r²SCAN run on hydrogen-terminated silicon (111) surface with one H on each topmost atom, recoil ejection of H from the surface, kick 25° from the outward normal at a random open azimuth to the outermost H, which has 1 H-Si bond to the surface, 1.15 nm² cell at 0 K (remark: this method missed its lab check on differences between elements' cohesive energies) finished: frozen-atom removal energy (to take neutral H far away with every atom frozen) = 3.51 eV
PBEsol on r2SCAN geometries run on initially bare Al(110), then modified (added Br: 8.9 per nm²), recoil ejection of AlBr2 from the surface, kick along the outward normal to the group AlBr2 as a whole, which has 2 Al-Br bonds to the surface and whose Al lies 1.16 Å below the highest atom, 0.90 nm² cell at 0 K (remark: the same calculation in r2SCAN missed its lab check on differences between elements' cohesive energies) finished: frozen-atom removal energy (to take neutral AlBr2 far away with every atom frozen) = 2.88 eV
RPBE on r2SCAN geometries run on aminated monoclinic HfO2(001), with 3.8 bridging NH2 and 3.8 bridging OH per nm², then modified (added HCl: 0.9 per nm²), recoil ejection of Cl from the surface, outward normal impulse on the chlorine atom, bound to 1 surface hafnium atom and recessed 0.25 Å from the highest atom, 1.06 nm² simulation cell at 0 K (remark: not checked against measurements) finished: frozen-atom removal energy (to take neutral Cl far away with every atom frozen) = 5.07 eV